## aqueous reaction H2O + H16GeOSi9 (SMILES O[Si]12[SiH2][SiH]3[SiH2][SiH]([SiH2][SiH]([SiH2]3)[GeH2]1)[SiH2]2) → H18GeO2Si9 (SMILES O[Si]1(O)[SiH2][SiH]2[SiH2][SiH]([GeH3])[SiH2][SiH]([SiH2]2)[SiH2]1), pure water as a continuum only, non-dissociated solutes at 1 mol/L
ωB97M-V/SMD//B3LYP-D4 results
remark: checked against only a few measurements
free energy of reaction ΔGr (T = 25 °C): -40.7 kJ/mol
change in electronic energy on reaction: -63.5 kJ/mol